Computed values

zincblende gallium arsenide, arsenic antisite on the gallium site adjacent to a beryllium atom occupying a gallium lattice site, in its lowest form at each charge / HSE06 / Ω_rel for q = -1 with E_F at the valence-band maximum -2.9 Å³ / Ω_rel for q = -1 with E_F at the conduction-band minimum -21.7 Å³ / lower bound over defect orientations of the formation energy change per unit tensile biaxial strain in the (001) plane, charge -1, Fermi level at VBM 12 meV/% / upper bound over defect orientations of the formation energy change per unit tensile biaxial strain in the (001) plane, charge -1, Fermi level at VBM 17 meV/% / dE_f/dε for uniaxial stress ∥ [110] (ε > 0 in tension, q = -1, E_F = E_VBM, min. over orientations) -2 meV/% / max. dE_f/dε over orientations (uniaxial stress ∥ [110], tensile ε > 0, q = -1, E_F = E_VBM) 19 meV/%
amorphous In-Ga-Zn oxide (In:Ga:Zn = 2:1:1), Zn atom (neighbours O at 1.90, 1.92 and 2.15 Å; H at 1.70 Å; nearest metal In at 2.88 Å; 1.7 Å from the defect) at an O vacancy holding one H (charge -1; as H on metal; the missing O was bonded to 3 In and 1 Zn; nearest metals Zn at 1.7 Å, In at 1.9 Å, In at 2.0 Å, In at 2.4 Å and Ga at 3.7 Å) / LAK on r²SCAN geometries (remark: such values missed their lab check; a learned potential made the glass; it may ionize in a larger cell; metals trap two of the electrons, and in HSE06 such forms are almost never as stable as charge +1) / ⁶⁷Zn C_Q 30.7 MHz / asymmetry parameter η of the electric field gradient tensor 0.68
R-stacked bilayer WS2 sliding from the AbA BcB to the AbA CaC configuration, at -2% biaxial strain, sites lettered from the bottom, anions in capitals / rev-vdW-DF2 (remark: not checked against measurements; this method probably binds layers somewhat too strongly) / interlayer cohesive energy 22.63 meV/Å^2 / barrier height along the sliding path 14.11 meV per unit cell / interlayer slip barrier per unit interface area 1.688 meV/Å^2
In-Ga-Zn oxide (amorphous, 2:3:1 metal atomic ratio), In atom (bonded to 5 O at 2.07 to 2.17 Å), defect-free, quenched sample 6 / LAK on r²SCAN geometries (remark: such values missed their lab check, which had only other elements; a learned potential made the glass) / ¹¹⁵In nuclear quadrupole coupling constant (C_Q) 278 MHz
baddeleyite-type hafnium oxide, titanium atom occupying a hafnium lattice site adjacent to a zirconium atom occupying a hafnium lattice site, charge -1, spin 1/2, about C1 symmetry, nucleus: Zr with 7 O at 2.03 to 2.29 Å, part of the defect, 3.85 Å from the atom with the most spin / DD-PBE0 on HSE06 geometries (remark: not checked against measurements) / ⁹¹Zr quadrupole coupling constant C_Q -29.1 MHz
tantalum nitride (P-62m, No. 189), P trapped at a vacancy of Ta, the lowest of the inequivalent Ta sites / r²SCAN+rVV10 on rescaled r²SCAN geometries (remark: not checked against measurements; the small cell strains the interstitial, raising its energy; includes the vacancy's move to another kind of site) / log10 of the vacancy-to-host-atom ratio at which half of the phosphorus is trapped at 100 °C -52.4 / log10 of the vacancy-to-host-atom ratio at which half of the phosphorus is trapped at 400 °C -29.1 / log10 of the vacancy-to-host-atom ratio at which half of the phosphorus is trapped at 800 °C -18.2
HN(CH3)2 on the (001) face of Al/Cu-terminated η2-CuAl in the b < c < a setting / rev-vdW-DF2 / ΔZPE_ads 0.07 eV / q_ads (Bader) -0.12 e / adsorption-induced work function shift Δφ for a surface area of 1.23 nm² per adsorbate -0.74 eV / wavenumber of the stiffest harmonic adsorbate mode 3191 cm-1
clean Rh(111), Si atom (bonded to C and 3 Cl) of intact adsorbed SiMeCl3, coverage 1.01 per nm² / PBEsol ΔSCF on r²SCAN+rVV10 geometries (remark: not checked against measurements; at best metastable, as a reacted form is lower) / core-level Si 2p3/2 binding-energy shift (relative to Si bonded to C and 3 Cl in gaseous SiMeCl3, after adding the adsorbate-free surface's work function) -1.16 eV
amorphous Ga-Zn mixed oxide with a molar Ga-to-Zn ratio of 1:1, Zn atom (bonded to 4 O; 3.78 Å from the defect) at an O vacancy holding one H (charge +1; as H on metal; the missing O was bonded to 2 Ga and 1 Zn; nearest metals Ga at 1.8 Å, Zn at 2.0 Å, Ga at 2.8 Å, Ga at 3.5 Å and Ga at 3.6 Å) / r2SCAN (remark: such values missed their lab check; a learned potential made the glass) / ⁶⁷Zn C_Q 35.6 MHz / asymmetry parameter η of the electric field gradient tensor 0.24
α-cristobalite SiO2(101) with 4.9 single silanols per nm², band of the Si-O stretch of O bonded to Si and Ta (mixed with the motion of the slab's own bonds; one mode per cell) at the reacting site before the step Ta-O-H* + HfCl4 → Ta-O-HfCl3* + HCl (earlier: TaCl5 binds at O-H and loses Cl as HCl, then H2O replaces the grafted group's Cl with OH, releasing HCl (four times)), 1.6 nm² cell / r²SCAN+rVV10 (remark: not checked against measurements) / integrated IR absorption intensity per cell, polarised along the surface normal 450 km/mol
Ge dangling bond (backed by two Ge and one Si) with added F near the interface of SiO2 on relaxed Si0.25Ge0.75(001), 0.5 Å into the Si0.25Ge0.75 from interface 2 / r2SCAN (remark: one site in one model; the site was built around H, so may be tight; a lower structure may be missing; not checked against measurements) / F binding energy at fixed charge state q = 0 (free-atom reference, positive = bound) 4.97 eV / F binding energy E_b (free-atom reference, E_F at the Si0.25Ge0.75 VBM, positive = bound) 4.77 eV / fluorine binding energy referenced to the isolated atom (Fermi energy at the center of the Si0.25Ge0.75 bandgap, positive if favorable) 4.53 eV / energy cost of removing the bound F as a free atom with E_F at the conduction band edge of Si0.25Ge0.75 4.29 eV
amorphous Si2N2O network, reaction Si-O + CH3OH → Si-OCH3 + H-O of one molecule with one Si-O bond, at one 1.61 Å bond picked as typical, with the attacked Si bonded to 3 O and 1 N, and the leaving O to 2 Si at an angle of 114° to the bond / r²SCAN on r²SCAN+rVV10 geometries (remark: barely checked against measurements; a learned potential made the glass; probably about 0.2 eV too low, to judge by coupled cluster on molecules; the attacked bond doesn't fully break) / E(TS) − E(free molecule) − E(empty glass) 4.06 eV / activation energy E_a from the lowest-energy pre-reaction state at the bond 2.07 eV
Al(CH3CH(CH2)CH3)2* + RuCl4* → Al(CH3CH(CH2)CH3)2Cl* + RuCl3* on the Al/Ru-terminated RuAl(110) surface / RPBE//rev-vdW-DF2 / activation energy relative to the separately adsorbed reactants 1.21 eV
isolated Ga adatom on clean β-Si3N4(0001) / transition-state theory on r²SCAN+rVV10 (remark: this method missed its lab check on barriers; the adatom is metastable, as it's lower once it enters or rearranges the surface; the surface is metastable, as it has a lower form; the prefactor is assumed, and may be tenfold off) / jump rate per path along the easiest diffusion direction at 25 °C 210 s⁻¹ / jump rate per path along the easiest diffusion direction at 100 °C 33000 s⁻¹ / jump rate per path along the easiest diffusion direction at 250 °C 1.2e+07 s⁻¹ / jump rate per path along the easiest diffusion direction at 400 °C 3.2e+08 s⁻¹
SiO2 on (1-100) 4H-SiC, C atom (bonded to 3 Si at 1.83 to 1.86 Å; 2.9 Å from the defect's centre; 0.8 Å into the 4H-SiC from the interface) at C on Si's site (charge +1; spin moment 1 μB; 2.3 Å into the 4H-SiC from the interface) in a stack / HSE06 (remark: one small model of the interface) / ground-state intrinsic atomic orbital charge q_IAO of C -0.89 e
reaction Al(CH3CH(CH2)CH3)(iPr-amd)* → Al(iPr-amd)* + CH3CH(CH2)CH3* on Al/Cu-terminated θ-CuAl2(101), iPr-amd: N,N'-diisopropylacetamidinate / rev-vdW-DF2 (remark: this method puts whole depositions too far uphill) / energy of reaction with all species adsorbed separately 0.34 eV